the second transition state in the aqueous cleavage of the Si-P bond of SiH2(OH)-PH2 (a cluster model of phosphorus-doped silicon) by OH⁻, 3 further explicit waters, etchant at 1 mol/L, associative path; at this point: Si-P breaks by B3LYP-D4/C-PCM → Si–P distance to the leaving group 2.964 angstrom, imaginary frequency magnitude 96 1/cm
third transition state in the aqueous oxidation of the Si-P bond of SiH2(OH)-PH2 (a cluster model of phosphorus-doped silicon) by H2O2, 3 further explicit waters, etchant at 1 mol/L, multistep oxidation; at this point: P-O forms, Si-P breaks, O-O breaks and 2 H transfers by B3LYP-D4/C-PCM → Si–P distance to the leaving group 2.406 angstrom, imaginary frequency magnitude 398 1/cm
first transition state in the aqueous cleavage of the Si-P bond of SiH2(OH)-PH2 (a cluster model of phosphorus-doped silicon) by F⁻, 3 further explicit waters, etchant at 1 mol/L, associative path; at this point: Si-F forms by B3LYP-D4/C-PCM → Si–P distance to the leaving group 2.272 angstrom, imaginary frequency magnitude 126 1/cm, length of the forming Si–F bond 2.211 angstrom, angle between the forming bond and the leaving-group bond 82 °